When Ta-for-Sc substitution at the Σ3 (112)[11̄0] STGB of L1_2 Al₃Sc (1 solute atom per 1.64 nm²) is calculated with r²SCAN (remark: not checked against measurements), the impurity segregation energy at the most favourable site with respect to a substitutional lattice site in bulk Al₃Sc (negative = exothermic) is -0.69 eV.
When the ligand transfer F* + PCl3 → Cl* + PFCl2, which hands Cl to a top Si atom (originally bonded to 3 O and 1 F) on α-cristobalite SiO₂(101), θ(F) = 4.9 nm⁻² (lateral cell area of 1.63 nm²) is calculated with transition-state theory on RPBE//r²SCAN+rVV10 (remark: r2SCAN+rVV10 missed its lab check on barriers), the lg(r/s⁻¹) per free surface site at 150 °C, starting from the gas at a pressure of 1 Torr is -29.0, the lg(r/s⁻¹) per free surface site at 250 °C, starting from the gas at a pressure of 1 Torr is -23.2 and the lg(r/s⁻¹) per free surface site at 350 °C, starting from the gas at a pressure of 1 Torr is -19.3.
We ran optB88-vdW//rev-vdW-DF2 on the dissociation of adsorbed CH₃CHCHC into adsorbed CH₂CHCHC and H on the Al/Ru-terminated RuAl(110) surface (remark: the same calculation in rev-vdW-DF2 missed its lab check) and found that its barrier height from the adsorbed reactant to the transition state is 0.65 eV.
We ran ωB97M-V/SMD//B3LYP-D4 on the solution-phase Si-Si bond oxidation of SiH(SiH₃)(OH)-SiH₃ (Si cluster model, oxidizer: H₂SO₅, solvent: water) (3 more explicit waters, c(etchant) = 1 mol/L, etchant preassembled, oxidation in multiple steps) (remark: this method missed its lab check; probably too high, as this functional overestimates saddles with a long O-O bond) and found that its electronic energy of the second transition state relative to the separated reactants (2 Si-O bonds form, Si-Si breaks, O-O breaks and H transfer) is 47.3 kJ/mol.
When a C atom (bonded to 2 H and 2 C) of intact adsorbed EtCOOH on hydroxylated monoclinic ZrO2(-111), with 4.5 bridging OH per nm² (coverage 0.75 per nm²) is calculated with HSE06 ΔSCF on r²SCAN+rVV10 geometries (remark: not checked against measurements; at best metastable, as a reacted form is lower; a bond of the surface opens), the core-level C 1s binding-energy shift (relative to C bonded to 2 H and 2 C in gaseous EtCOOH) is -1.19 eV.
We ran HSE06 on r²SCAN geometries on a Ga atom (bonded to 4 O; 3.99 Å from the defect) at an O vacancy with one H 2.8 Å away (charge -1; as H on metal; the missing O was bonded to 2 Ga and 2 Zn; the metals nearest to the vacant site are Ga at 1.5 Å, Ga at 1.6 Å, Zn at 2.5 Å, Zn at 2.8 Å and Ga at 3.6 Å) in amorphous InGaZnO4 of low density (5.24 g/cm³) (remark: such values missed their lab check; a learned potential made the glass; metals trap two of the electrons, and in HSE06 such forms are almost never as stable as charge +1) and found that its ⁷¹Ga NMR quadrupolar coupling parameter C_Q is 20.8 MHz.
We ran r²SCAN+rVV10 on an isolated Ir atom adsorbed on the basal plane of single-layer 1T-HfS₂ (remark: this method missed its lab check on barriers; a lower route may have been missed) and found that its adatom migration barrier for hopping in the most favourable direction is 0.450 eV.
When a Ca–Be defect pair (Ca(Ga)–Be(Ga)) in α-GaN (M_tot = 0 μ_B at q = 0, M_tot = 1 μ_B at q = -1) is calculated with DD-r²SCAN, the mass-weighted displacement ΔQ between charge states 0 and -1 is 5.08 amu^½ Å and the largest single-atom relaxation between charge states 0 and -1 is 0.76 Å.
When a Ga atom (bonded to 4 O and 1 H; to 4 O without the defect; 1.77 Å from the defect) at an O vacancy with two H 4.2 and 7.2 Å away (charge +2; as one H on metal and a hydroxyl; the missing O was bonded to 3 Ga; the metals nearest to the vacant site are Ga at 1.9 Å, Ga at 2.2 Å, Ga at 2.3 Å, Ga at 3.0 Å and Ga at 3.0 Å) in a-InGaO (In:Ga = 1:5) is calculated with LAK on r²SCAN geometries (remark: such values missed their lab check; a learned potential made the glass), the ⁷¹Ga NMR quadrupolar coupling parameter C_Q is -8.8 MHz.
We ran DD-PBE0 on HSE06 geometries on a vanadium-on-Ti substitution in anatase (TiO₂) (charge +2, spin 1/2, about C1 symmetry, nucleus: Ti with 6 O at 1.88 to 2.23 Å, 2.23 Å from the atom with the most spin) (remark: hardly checked against measurements for such a metal; a lower, rearranged state exists) and found that its isotropic part of the ⁴⁷Ti hyperfine tensor is 1.92 MHz and its A_dip(⁴⁷Ti) (A∥ = A_iso + 2A_dip) is 0.06 MHz.
We ran rev-vdW-DF2 on the reaction Al(hfac)I2* → AlI2* + hfac* on Al/Cu-terminated η2-CuAl(001) (axes b < c < a) (hfac: hexafluoroacetylacetonate) (remark: this method puts whole depositions too far uphill) and found that its ΔE_rxn (species adsorbed separately) is 0.14 eV.
We ran r²SCAN+rVV10 on the ligand transfer F* + SiCl(CH3)3 → Cl* + SiF(CH3)3, which hands Cl to a top In atom (originally bonded to 6 F) on InF₃(011̄2) (lateral cell area of 1.17 nm²) and found that its QTAIM charge of the reacting F atom in the transition state is -0.82 e, its QTAIM charge of the reacting Si atom in the transition state is 2.94 e and its QTAIM charge of the reacting Cl atom in the transition state is -0.65 e.
When C-doped InP (F-43m, 3.1×10²⁰ cm⁻³, 1.56% of In sites substituted) (periodic array of neutral dopants, undoped r2SCAN+rVV10 lattice, site symmetry 3m, no SOC) is calculated with TASK on r²SCAN geometries (remark: not checked against measurements; another form is close in energy, and other methods may prefer it), the supercell magnetic moment per dopant atom is 1 Bohr magnetons, the atom-resolved magnetic moment M(C) is 0.36 Bohr magnetons and the magnetization on the sites adjacent to C is -0.01 Bohr magnetons.
When CH₃NCH on the θ-CuAl₂(101) surface terminated by Al and Cu is calculated with rev-vdW-DF2 (remark: this method missed its lab check), the E_f [CH₄(g)/NH₃(g)/H₂(g) reference] is 2.08 eV.
We ran r²SCAN+rVV10//rev-vdW-DF2 on SiBrI₂(ads) → SiI₂(ads) + Br(ads) on Si-terminated Mo₅Si₃(110) (remark: the same calculation in rev-vdW-DF2 missed its lab check; further bonds break past the saddle) and found that its barrier height from the adsorbed reactant to the transition state is 0.16 eV.
When the reactant complex of the gas-phase ligand exchange CoCl2 + SiH2Cl2 → CoHCl + SiHCl3 (quartet) is calculated with ωB97M-V//ωB97X-D3(BJ) (remark: not checked against measurements), the ΔH(298 K) relative to separated reactants is -37.2 kJ/mol.
When a vacancy–F defect pair (V(O)–F(O)) in sapphire (Al₂O₃) (μ_tot(q = +3) = 0 μB, μ_tot(q = +2) = 1 μB, q = +2 in a metastable atomic configuration) is calculated with r²SCAN (remark: the pair isn't bound at some charges; such values missed their lab check), the free-to-bound emission linewidth at 0 K (electron capture in charge state +3) is 0.75 eV and the emission bandwidth at 0 K for hole capture by a center of charge +2 is 0.76 eV.
When a C atom (in CH3; bonded to 3 H, and to 2 Cu of the surface) of the adsorbed product of the step AlMe3 → AlMe2* + Me* on bare Cu(100) surface (surface coverage 0.99 nm⁻²) is calculated with RPBE ΔSCF on r²SCAN+rVV10 geometries (remark: not checked against measurements; the product may have lower forms), the C 1s CLS (reference: C bonded to 3 H and Al in TMAl gas, WF of the adsorbate-free surface added) is -1.68 eV.
We ran RPBE//rev-vdW-DF2 on Ni(CH3CH(CH2)CH3)Cl adsorbed on Al-terminated Ni2Al3(10-11) (remark: the same calculation in rev-vdW-DF2 missed its lab check) and found that its reaction energy to form it from solid nickel and gaseous CH₄, HCl and H₂ is 1.02 eV.
We ran GGA-PBEsol on substitutional S in fcc Pt (remark: this method missed its lab check) and found that its lowest principal elastic dipole moment (positive sign: defect expands the lattice) is 3.1 eV, its middle principal value of the elastic dipole tensor P_ij (positive = expands the crystal) is 3.7 eV and its elastic dipole tensor, max. principal value (> 0 for expansion) is 3.7 eV.
When an additional iridium atom in the amorphous LaAlO₃ matrix (charge state 0, averaged over the lowest-energy site in each cell) is calculated with r²SCAN (remark: this method missed its lab check; a learned potential made the glass), the nearest-neighbour distance from Ir is 1.98 Å.
When a vacancy of O next to interstitial H in HfZrO4 in Pc (on the O site with 1 Hf + 2 Zr neighbours at a mean 2.11 Å, net spin 1 μB at charge -2 and 0 μB at charge -3) is calculated with HSE (remark: the host itself traps this carrier about as well), the (2-/3-) triple acceptor level above the valence band is 5.40 eV and the (2-/3-) triple acceptor level below the conduction band is 0.22 eV.
We ran r²SCAN on cleavage on the (001) plane of TiSi2 in Cmcm (C49 structure, axes a < c < b) (remark: this method missed its lab check; leaves out plastic flow and lattice trapping) and found that its minimum Griffith mode-I fracture toughness over crack-front directions is 0.99 MPa m^0.5 and its mode I critical stress intensity factor from the Griffith criterion, maximized over crack-front directions is 1.01 MPa m^0.5.
When one He atom in amorphous Y2Si2O7 (at one cell's lowest site, centred 2.54 Å from the nearest atom of the undisturbed glass, closest contact He to Y 2.54 Å, at rest) is calculated with r²SCAN+rVV10 (remark: a learned potential made the glass), the Bader charge on He is -0.02 e, the maximum host-atom displacement is 0.06 Å and the energy cost of deforming the glass is 0.01 eV.
When PtAl₂ in #225 (fluorite lattice, stretched by the same strain in all directions in the (111) plane, thickness free to change) is calculated with r²SCAN (remark: past the first instability in r2SCAN), the strain energy E_s at biaxial strain ε = 8% is 134.7 meV/atom, the strain energy E_s at biaxial strain ε = 10% is 206.7 meV/atom, the strain energy E_s at biaxial strain ε = 12% is 290.6 meV/atom, the strain energy E_s at biaxial strain ε = 14% is 384.4 meV/atom, the strain energy E_s at biaxial strain ε = 16% is 485.9 meV/atom and the strain energy E_s at biaxial strain ε = 18% is 592.6 meV/atom.
When CF₂ adsorbed on the Rh(100) surface is calculated with rev-vdW-DF2, the net Bader charge of the adsorbate is -0.31 e, the ΔWF on adsorption, 1.16 nm² per adsorbate is 0.17 eV and the wavenumber of the stiffest harmonic adsorbate mode is 1001 cm^-1.
We ran HISS on O-vacancy defect near the interface of an amorphous HfO₂ film on amorphous Al₂O₃ (at a depth of 1.9 Å in amorphous Al₂O₃ from interface 1) (remark: one site in one model; a metastable level in HSE06; a lower structure may be missing; the same calculation in HSE06 missed its lab check) and found that its defect level (+2/+1) above E_V of a-HfO₂ is 4.95 eV.
We ran r²SCAN on H_i near the a-HfO₂/a-In₃GaZn₂O₈ interface (in a-HfO₂, 5.6 Å from interface 2, nearest neighbours 1 Hf + 1 O (q = +1) and 2 Hf (q = -1), E_F at the top of the a-In₃GaZn₂O₈ valence band, vs. H₂ molecules) (remark: one site in one model; its depth differs with its charge; not checked against measurements) and found that its formation energy, charge state -1 is 3.00 eV.
When the gas-phase ligand exchange Ru(acac)3 + BH3 → RuH(acac)2 + BH2OC(CH3)(CHC(CH3)(O)) (acac: acetylacetonate) is calculated with r²SCAN-D4//ωB97X-D3(BJ) (remark: not checked against measurements), the enthalpy of TS 1 of 2 at 298 K relative to the separated reactants, doublet surface is -26.4 kJ/mol.
We ran rev-vdW-DF2//r²SCAN+rVV10 on the ligand transfer F* + Hacac → acac* + HF, which hands acac to a top Si atom (originally bonded to 3 N and 1 F) on β-Si3N4(0001) with 6.0 F and 6.0 NH per nm² (1.50 nm² cell) (remark: r2SCAN+rVV10 missed its lab check on barriers) and found that its E_a from the adsorbed state is 1.95 eV, its E_TS relative to the separated reactants is 1.49 eV, its activation energy of the reverse reaction, measured from the adsorbed products is 1.10 eV and its effective barrier including desorption, defined as the largest rise from any state to a later state is 1.95 eV.
We ran GGA-PBEsol on Sn_3 cluster on TiN(111) with O at 100% of the next-layer N sites (prior to any reaction with the substrate) (remark: the same calculation in r2SCAN+rVV10 missed its lab check; an idealized termination) and found that its energy change on going from the flat-lying to the heaped or upright form is 0.96 eV.
When an O atom (bonded to 1 Ga and 2 Zn at 1.81 to 2.00 Å) in a-GaZnO (Ga:Zn = 1:1) (undefected host, quenched structure no. 6) is calculated with LAK on r²SCAN geometries (remark: such values missed their lab check; a learned potential made the glass), the ¹⁷O QCC (C_Q) is -2.40 MHz.